DFT results

* Hf2Ge (I4/mcm, tetragonal), (101) slab, 10.2 Å film: DFT-PBEsol DOS near EF (about ±0.2 eV) 0.656 states/eV per atom
* PtNiSb4 (P2/m, monoclinic): DFT-r2SCAN DOS near EF (about ±0.2 eV) 0.329 states/eV per atom
* MgZrNi2 (Fm-3m, cubic): DFT-r2SCAN DOS near EF (about ±0.2 eV) 0.683 states/eV per atom, average band velocity magnitude at EF 4.857 10⁵ m/s
* Ca2NiC2 (P-3m1, trigonal), (010) slab, 4.4 Å film: DFT-r2SCAN DOS near EF (about ±0.2 eV) 0.598 states/eV per atom